crystal; case; functional; remark; difference in gas-referenced transition-state energy between the covered and clean surfaces (covered − clean) [eV]
reaction Rh(acac)(cod)* → Rh(cod)* + acac* on Rh(111) precovered with 2.5 CH3 per nm²; 1.57 nm² cell, acac: acetylacetonate, cod: 1,5-cyclooctadiene; optB88-vdW//rev-vdW-DF2; "the same calculation in rev-vdW-DF2 missed its lab check on clean surfaces' barriers; the layer rearranges into a higher form than its reference, and a lower one may exist; the search may have missed a lower arrangement of the layer; DFT didn't follow the whole path; the clean surface's value is doubtful"; -0.21
reaction Ir(EtCp)(CO)2* + O* → Ir(cyclo[C(CHCH3)CHCHCHCH])(CO)2* + OH* on Ir(111) precovered with 7.4 O per nm²; supercell area of 1.61 nm²; optB88-vdW//rev-vdW-DF2; "the same calculation in rev-vdW-DF2 missed its lab check on clean surfaces' barriers; the clean surface's cell may differ in width"; 2.33
the reaction SiH2I2* → SiH2I* + I* on Si-terminated NiSi2(111) precovered with 1.7 PF3 per nm²; 1.15 nm² cell; optB88-vdW//rev-vdW-DF2; "the same calculation in rev-vdW-DF2 missed its lab check on clean surfaces' barriers; only an estimate, as no saddle converged; it binds differently on the clean surface"; -0.23
reaction Co(iPr-dad)2* → Co(CH3CH(CH3)NCHCNCH(CH3)CH3)(iPr-dad)* + H* on Si-terminated CoSi2(111) precovered with 2.0 N(CH3)2 per nm²; 1.49 nm² cell, iPr-dad: 1,4-diisopropyl-1,4-diazabutadiene; RPBE//rev-vdW-DF2; the barrier may be too high, as the path starts above the reactants' lowest state; 1.14
cleavage of CO2* into CO* and O* on Mo(321) with 9.0 CO per nm² preadsorbed; supercell area of 1.11 nm²; RPBE//rev-vdW-DF2; "the layer has a lower arrangement that the search missed; the barrier may be far too high, as the path may not begin at the reactant's lowest pose; the layer rearranges into a higher form than its reference, and a lower one may exist; the search may have missed a lower arrangement of the layer"; 1.07
HI* dissociation into H* and I* on CH3-covered Ru(0001) (CH3 coverage 6.9 nm⁻²); supercell area of 1.02 nm²; optB88-vdW//rev-vdW-DF2; "the same calculation in rev-vdW-DF2 missed its lab check on clean surfaces' barriers; the saddle has no imaginary mode on a rigid slab; the clean surface's value is doubtful; the saddle is mainly another motion than the bond's breaking; it binds differently on the clean surface"; 0.64
Al(CH3)Cl_ad → AlCl_ad + CH3_ad on C-precovered Al3Ta(110) (Al-term., 9.3 C_ad/nm²); supercell area of 1.4 nm²; optB88-vdW//rev-vdW-DF2; "the same calculation in rev-vdW-DF2 missed its lab check on clean surfaces' barriers; the layer has a lower arrangement that the search missed; the surface itself rearranges; the search may have missed a lower arrangement of the layer; may include a further rebuilding of the surface; the clean surface was searched harder than the layer; only an estimate, as no saddle converged"; -1.43
surface reaction RhCl(CO)2* → Rh(CO)2* + Cl* over MnP-structured RhSi(011), Si-terminated, axes b < a < c, with a preadsorbed Rh density of 20.2 per nm²; supercell area of 1.58 nm²; r2SCAN+rVV10//rev-vdW-DF2; "the same calculation in rev-vdW-DF2 missed its lab check on clean surfaces' barriers; the surface itself rearranges; the clean surface's value is doubtful"; -1.75
splitting of surface-bound SiHCl3 into surface-bound SiCl3 and H on the Co/Si-terminated (100) face of CoSi already carrying 13.7 adsorbed silicon atoms per square nanometer; supercell area of 1.17 nm²; RPBE//rev-vdW-DF2; "it binds differently on the clean surface; the clean surface's value is doubtful"; 1.21
SiCl4(ads) → SiCl3(ads) + Cl(ads) on Mo3Si(110) (Si termination, N precoverage 11.8 nm⁻²); supercell area of 1.35 nm²; RPBE//rev-vdW-DF2; "the layer has a lower arrangement that the search missed; the surface itself rearranges; counts from the reactant's rearranged layer; may include a further rebuilding of the surface; the clean surface's value is doubtful"; 0.05
the reaction AlI3* → AlI2* + I* on Al-terminated θ-CuAl2(001) precovered with 1.1 iPr-amd per nm²; 1.83 nm² cell, iPr-amd: N,N'-diisopropylacetamidinate; RPBE//rev-vdW-DF2; "the surface itself rearranges; the layer rearranges into a higher form than its reference, and a lower one may exist; the clean surface's value is doubtful; the clean surface's cell may differ in width"; 0.37
reaction H2O* → OH* + H* on Si-terminated IrSi(011) (axes b < a < c) precovered with 5.1 OH per nm²; supercell area of 1.57 nm²; r2SCAN+rVV10//rev-vdW-DF2; "the same calculation in rev-vdW-DF2 missed its lab check on clean surfaces' barriers; it binds differently on the clean surface"; 0.96